Q: What does HSE06+D3(BJ) give for C12H14N4O6Zn (P-1, triclinic)?
A: The computed E_gap is 4.05 eV.